Task: estimate the optB88-vdW//r2SCAN+rVV10 result for a full inhibitor layer of pentanenitrile (bound by BuCN → C5H8N* + ½ H2) on bare W(110) (1.48 nm² cell, 2.7 molecules per nm²) (remark: r2SCAN+rVV10 missed its lab check on layers' densities and losses).
Answer: mean energy of reaction per molecule -2.79 eV and reaction energy of re-inserting the least stable molecule into the layer -2.46 eV

Task: estimate the optB88-vdW//r2SCAN+rVV10 result for a full inhibitor layer of methanesulfonic acid (bound by MeSO3H → CH3SO3* + ½ H2) on bare Cu(111) (1.48 nm² cell, 5.4 molecules per nm²) (remark: r2SCAN+rVV10 missed its lab check on layers' densities and losses).
Answer: mean energy of reaction per molecule -1.01 eV and reaction energy of re-inserting the least stable molecule into the layer -0.90 eV

Q: What does HSE06-D3(BJ)//r2SCAN+rVV10 give for a full inhibitor layer of (dimethylamino)dimethyl(octyl)silane (bound by SiMe2(nOct)(NMe2) + H* → SiC10H23* + C2H7N) on OH-terminated amorphous SiO₂ (4.1 OH nm⁻²) (2.8 molecules per nm² in a 1.45 nm² surface cell) (remark: r2SCAN+rVV10 missed its lab check on layers' densities and losses; one patch of a glass that a learned potential made; the slab has a lower form)?
A: The mean energy of reaction per molecule is -1.33 eV and the reaction energy of re-inserting the least stable molecule into the layer is -1.42 eV.

Q: What does r2SCAN+rVV10 give for a full inhibitor layer of bis(dimethylamino)dimethylsilane (bound by SiMe2(NMe2)2 + H* → SiC4H12N* + C2H7N) on amorphous HfO2 with 6.7 OH per nm² (1.19 nm² cell, 1.7 molecules per nm²) (remark: this method missed its lab check on layers' densities and losses; one patch of a glass that a learned potential made; sensitive to the site; the full layer is bonded otherwise than a lone molecule)?
A: The mean energy of reaction per molecule is -1.33 eV and the reaction energy of re-inserting the least stable molecule into the layer is -1.28 eV.

Task: estimate the r2SCAN+rVV10 result for a full inhibitor layer of butylsilane (bound by SiH3(nBu) → SiC4H10* + H2) on clean Ru(0001) (6.3 molecules per nm² in a 1.57 nm² surface cell) (remark: this method missed its lab check on layers' densities and losses; some protons have moved).
Answer: mean energy of reaction per molecule -2.42 eV and reaction energy of re-inserting the least stable molecule into the layer -1.90 eV

Q: What does HSE06-D3(BJ)//r2SCAN+rVV10 give for a full inhibitor layer of ethanethiol (bound by EtSH + OH* → C2H5S* + H2O) on OH-terminated amorphous Al₂O₃ (7.2 OH nm⁻²) (4.5 molecules per nm² in a 1.11 nm² surface cell) (remark: r2SCAN+rVV10 missed its lab check on layers' densities and losses; one patch of a glass that a learned potential made; the full layer is unfavourable at 200 °C and 100 Pa; the slab has a lower form)?
A: The mean energy of reaction per molecule is 0.00 eV and the reaction energy of re-inserting the least stable molecule into the layer is -0.06 eV.